DFT results

MnHgSeTe in P3m1 | GGA-PBEsol (remark: not the ground state) | electronic density of states near the Fermi level (within about 0.2 eV) 0.182 states/eV per atom | spin polarization near E_F -52.84 % | largest on-site spin moment 4.320 μB